Computed values

Within PBEsol, SrBaNa2As2 [P-4m2, #115] (remark: doubtful) is found to have a static εr of 10.9.